Simulation summary

Cu₃AsS₃Se (space group Aem2, no. 39)
functional: r2SCAN
DOS within ~0.4 eV of EF: 0.213 states/eV per atom
ΔE vs. Cm order: 0.784 meV/atom

CuPd3Au2Sn8 (space group Pm)
functional: AM05
DOS within ~0.4 eV of EF: 0.355 states/eV per atom

Mo₆HfP₄ (space group P6̄m2, no. 187)
functional: LDA
DOS within ~0.4 eV of EF: 0.691 states/eV per atom

Ti3V3MoCo (space group Fmmm)
functional: HSE06
DOS within ~0.4 eV of EF: 0.814 states/eV per atom

Zn₄Rh₈CdMgSi₂ (space group I4/mmm, no. 139), under +4.5% shear between [001] and [100]
functional: r2SCAN+D3(BJ)-ATM+SOC
DOS within ~0.4 eV of EF: 0.318 states/eV per atom

Pb₃Si₁₃ (space group R3m, no. 160), at p = 6 GPa
functional: HSE06
DOS within ~0.4 eV of EF: 0.100 states/eV per atom

WNbTa₂Se₈ (space group Pmm2, no. 25), biaxial ε∥ = +3%, (010) plane
functional: r2SCAN+rVV10
DOS within ~0.4 eV of EF: 0.547 states/eV per atom
strain energy: 25.35 meV/atom
average in-plane stress (σxx + σyy)/2 (tensile > 0): 5.950 GPa

Sr₂N₂S (space group C2/c, no. 15)
functional: vdW-DF2
DOS within ~0.4 eV of EF: 0.611 states/eV per atom

Sn₃InNi₂ (space group Pn3̄m, no. 224)
functional: PBEsol
DOS within ~0.4 eV of EF: 0.348 states/eV per atom

RuCoFeGe (space group P3m1, no. 156), P3m1 ordering, 33% unlike pairs
functional: r2SCAN
DOS within ~0.4 eV of EF: 0.317 states/eV per atom
spin polarization around the Fermi energy: 54.67 %
largest local spin magnetic moment μ_spin: 3.200 μB

TiSn3SSe7 (space group Pm), -0.8% biaxial strain in the (001) plane
functional: rev-vdW-DF2
DOS within ~0.4 eV of EF: 0.339 states/eV per atom
strain energy: 0.918 meV/atom
average in-plane stress (σxx + σyy)/2 (tensile > 0): -0.711 GPa

V₄NiCoSe₈ (space group P1̄, no. 2), at p = 5 GPa
functional: MS-B86bl
DOS within ~0.4 eV of EF: 0.641 states/eV per atom